Computed values

- Ni3P (trinickel phosphide) [Pnma]: r²SCAN worst-axis ρ0λ 24.7 ×10⁻¹⁶ Ω m²
- HfZrCSb [P-6m2]: r²SCAN worst-axis ρ0λ 25.5 ×10⁻¹⁶ Ω m²
- Zr2Zn [I4/mcm]: r²SCAN worst-axis ρ0λ 20.1 ×10⁻¹⁶ Ω m²
- Y2Fe4RhB4 [Fmmm]: r²SCAN worst-axis ρ0λ 38.5 ×10⁻¹⁶ Ω m², degree of transport spin polarisation 5 %
- CuCoAlSe4 [P4122]: r²SCAN worst-axis ρ0λ 35.9 ×10⁻¹⁶ Ω m²
- Zr3CoN [Cmcm]: r²SCAN worst-axis ρ0λ 32.6 ×10⁻¹⁶ Ω m², degree of transport spin polarisation 22 %
- UPd5Al2 [I4/mmm]: r²SCAN worst-axis ρ0λ 38.4 ×10⁻¹⁶ Ω m², degree of transport spin polarisation -36 %
- Y4CON2 [I4/mmm]: r²SCAN worst-axis ρ0λ 369 ×10⁻¹⁶ Ω m²